Simulation summary

We ran LAK on r2SCAN geometries on an In atom (with a share of the trapped electrons; neighbours O at 2.13, 2.13 and 2.22 Å; nearest metal Zn at 2.64 Å; 1.95 Å from the defect) at an O vacancy holding one H (charge -1; as H on metal; the missing O was bonded to 1 In, 1 Ga and 1 Zn; nearest metals In at 2.0 Å, Zn at 2.0 Å, Ga at 2.0 Å, Ga at 3.0 Å and Zn at 3.7 Å) in reduced-density amorphous InGaZnO4 (ρ = 4.75 g cm⁻³) (remark: such values missed their lab check, which had only other elements; a learned potential made the glass; it may ionize in a larger cell; metals trap two of the electrons, and in HSE06 such forms are almost never as stable as charge +1) and found that its indium-115 quadrupolar coupling C_Q is -299 MHz and its quadrupolar asymmetry is 0.38.

When chlorine at the Σ3 (110) twist boundary in body-centered cubic molybdenum (one solute atom per 0.84 nm²) is calculated with r2SCAN meta-GGA (remark: not checked against measurements), the E_seg^FS (substitutional site in bulk Mo → as-cleaved surface site, negative = bound) is -5.10 eV.

We ran DFT (PBEsol) on the band of the Mo-Cl stretch of Cl bonded to Mo (mixed with the skeletal bend at Hf bonded to seven O; 2 modes per cell) at the reacting site after the step O-H* + MoO2Cl2 → O-MoO2Cl* + HCl on hydroxylated (-111)-oriented monoclinic HfO2 surface with 2.3 × 10¹⁴ terminal and 2.3 × 10¹⁴ bridging OH per cm² (1.3 nm² cell) (remark: the product may have lower forms) and found that its mean bond distance of the stretching bonds is 2.262 Å.

We ran HSE06 hybrid DFT on HfVSi in P4/nmm (r2SCAN structure) and found that its average Fermi velocity is 6.23 ×10⁵ m/s.